With r²SCAN+rVV10, we obtain for UNi2Rb2Se4 [No. 2] a sizes of spin moments (with spin-orbit coupling, Ni) of 0.93 μB, a sizes of spin moments (with spin-orbit coupling, U) of 1.90 μB and a net spin moment (with spin-orbit coupling) of 0.10 μB per formula unit.

Calculations on NiIr2Zn [C2/m] with DFT (r2SCAN) yield a sizes of spin moments (with spin-orbit coupling, Ni) of 0.74 μB, a sizes of spin moments (with spin-orbit coupling, Ir) of 0.24 μB and a net spin moment (with spin-orbit coupling) of 1.18 μB per formula unit.

Calculations on Hf2Co2Ir2InGa [P-4m2] with DFT (r2SCAN) yield a sizes of spin moments (with spin-orbit coupling, Co) of 1.52 μB.

Calculations on CePbKCl6 [No. 163] with r²SCAN+U yield a sizes of spin moments (with spin-orbit coupling, Ce) of 0.98 μB and a net spin moment (with spin-orbit coupling) of 0.99 μB per formula unit.